At the r²SCAN-L level, CsNaHgF6 (P312) (remark: doubtful: it includes the strain energy of another functional's geometry) shows a ΔEf of -1.80 eV/atom.